Calculated properties

Within PBEsol, tetragonal Fe-Co compound FeCo₄ (No. 139) is found to have a bulk modulus B0 of 224 GPa.
Within PBEsol, tetragonal Th-Sc compound ThSc (No. 123) is found to have a bulk modulus B0 of 58 GPa.
hexagonal K-Na-Ba compound KNa₄Ba (No. 187) was studied in PBEsol, where its bulk modulus B0 equals 8 GPa.
Within PBE, beta-Mn₂V₂O₇ (remark: not the ground state) is found to have a bulk modulus B0 of 100 GPa.
Within PET-OMat-S (machine-learned potential), Ti2SiTe6 (C2/m) is found to have a bulk modulus B0 of 19 GPa.
Within PBE+D3(BJ), monoclinic CaMg₃Cl₈ (calcium magnesium chloride) (No. 12) is found to have a bulk modulus B0 of 20 GPa.
Within PET-OMat-S (machine-learned potential), Ta3W4Mo (Pmm2) is found to have a bulk modulus B0 of 240 GPa.
GaAlSe3 (R3c) was studied in PBEsol, where its bulk modulus B0 equals 78 GPa.
Within EAM (force field), trigonal Co-Ni-Cu-Al compound CoNiCu₂Al₆ (No. 156) is found to have a bulk modulus B0 of 89 GPa.
Ba2SrCaTi4O12 (I4/mmm) was studied in MACE-MPA-0 (machine-learned potential), where its bulk modulus B0 equals 174 GPa.
monoclinic CoPdSi₂ (cobalt palladium silicide) (No. 4) was studied in PET-OMat-S (machine-learned potential), where its bulk modulus B0 equals 182 GPa.
tetragonal SrCdGeTe₄ (No. 111) was studied in PET-OMat-S+D3(BJ) (machine-learned potential), where its bulk modulus B0 equals 26 GPa.
triclinic YScGeSiO₇ (No. 1) was studied in SevenNet-0 (machine-learned potential), where its bulk modulus B0 equals 129 GPa.
monoclinic AlGa₅As₆ (aluminum gallium arsenide) (No. 8) was studied in PET-OMat-S (machine-learned potential), where its bulk modulus B0 equals 61 GPa.
trigonal SrCd₂PSb (No. 156) was studied in PBEsol, where its bulk modulus B0 equals 50 GPa.
Within LDA, orthorhombic ordered Ga₀.₈Al₀.₂Sb (No. 44) is found to have a bulk modulus B0 of 56 GPa.
rhombohedral ordered In₀.₈Ga₀.₂Sb (No. 160) was studied in MACE-MPA-0 (machine-learned potential), where its bulk modulus B0 equals 42 GPa.
When Si (Fd-3m) is measured, the bulk modulus is 99 GPa (diamond). Within PBE, Si-I is found to have a bulk modulus B0 of 89 GPa.
Sr3Zn6Sb2As4 (C2/m) was studied in PET-OMAD-S (machine-learned potential), where its bulk modulus B0 equals 54 GPa.
Within PBE, tetragonal ordered Ga₀.₈Al₀.₂P (No. 82) is found to have a bulk modulus B0 of 78 GPa.
Within PBEsol, Si3Ge5 (P-43m) is found to have a bulk modulus B0 of 78 GPa.
Within MACE-MPA-0 (machine-learned potential), orthorhombic Co-Ni-Al compound CoNi₄Al₅ (No. 65) is found to have a bulk modulus B0 of 174 GPa.
Within PET-OMAD-S+D3(BJ) (machine-learned potential), monoclinic Bi₄Sb₄Se₃S₃Te₆ (No. 6) is found to have a bulk modulus B0 of 48 GPa.
Within PET-OMAD-S (machine-learned potential), rhombohedral InGaAl₂Se₆ (indium gallium aluminum selenide) (No. 146) is found to have a bulk modulus B0 of 73 GPa.